Crystal  Space group  Case  Functional  Result
monoclinic YAl3N4  Cm, no. 8  Ni substitutional on Y, alloy with ordered site occupancies  HSE06  d_min(Ni–N), q = +4 1.76 Å; Ni displacement from the ideal lattice site, charge state +4 0.59 Å; d_min(Ni–N), q = +3 1.71 Å; Ni displacement from the ideal lattice site, charge state +3 0.50 Å; d_min(Ni–N), q = +1 1.85 Å; Ni displacement from the ideal lattice site, charge state +1 0.09 Å
monoclinic InAl7N8  Cm, no. 8  interstitial Ni, alloy with ordered site occupancies  HSE06  d_min(Ni–N), q = +2 2.01 Å; d_min(Ni–N), q = +1 1.85 Å; d_min(Ni–N), q = 0 1.94 Å